Computed values

PBE+D3 gives AlInPBr in Pm (4 + 4 superlattice) (remark: doubtful: it includes the strain energy of another functional's geometry) a formation enthalpy of -0.3 eV atom⁻¹.
PET-OMat-S (machine-learned potential) predicts that monoclinic Ni2Pd2SiGe3 in Pm (1 + 1 superlattice) has a formation enthalpy of -0.4 eV atom⁻¹.
r2SCAN+D3(BJ) predicts that a sheet of InS (remark: doubtful: it includes the strain energy of another functional's geometry) has a formation enthalpy of -0.7 eV atom⁻¹.
PBE gives a sheet of SrPbPI (remark: doubtful: it includes the strain energy of another functional's geometry) a formation enthalpy of -1.0 eV atom⁻¹.
LDA gives HfMoCN in P-3m1 (2 + 2 superlattice) (remark: doubtful: it includes the strain energy of another functional's geometry) a formation enthalpy of -0.7 eV atom⁻¹.
PET-OMAD-S (machine-learned potential) gives trigonal GaBP2 in P3m1 a formation enthalpy of -0.2 eV atom⁻¹.
PBEsol predicts that monoclinic CuNiInSb in Pm (1 + 1 superlattice) has a formation enthalpy of 0.0 eV atom⁻¹.
SevenNet-0 (machine-learned potential) predicts that orthorhombic K2TlInO2Se2 in Pmm2 (2 + 2 superlattice) has a formation enthalpy of -0.9 eV atom⁻¹.
PBE gives In2AlN3 in P3m1 (remark: doubtful: it includes the strain energy of another functional's geometry) a formation enthalpy of -0.3 eV atom⁻¹.
PBEsol predicts that tetragonal CoNiSi2Ge2 in P4/mmm (2 + 2 superlattice) has a formation enthalpy of -0.4 eV atom⁻¹.
PBE predicts that hexagonal HfZrCN in P-6m2 (4 + 4 superlattice) has a formation enthalpy of -1.2 eV atom⁻¹.
PET-OMAD-S+D3(BJ) (machine-learned potential) gives monoclinic In4AlGaN6 in Pm (1 + 1 superlattice) a formation enthalpy of -0.3 eV atom⁻¹.
PBEsol gives 1T-NiTe2 in P-3m1 a formation enthalpy of -0.3 eV atom⁻¹. In experiments on it, the formation enthalpy is -21 kcal/mol (298 K).
revTPSS predicts that orthorhombic TaVCN in Pmn21 (1 + 1 superlattice) (remark: doubtful: it includes the strain energy of another functional's geometry) has a formation enthalpy of -0.7 eV atom⁻¹.
RPBE gives monoclinic Fe2CuPtNi4 in P2/m (2 + 2 superlattice) (remark: doubtful: it includes the strain energy of another functional's geometry) a formation enthalpy of 0.0 eV atom⁻¹.
r2SCAN predicts that monoclinic TaTiNb2Re4 in P21/m (2 + 2 superlattice) has a formation enthalpy of -0.3 eV atom⁻¹.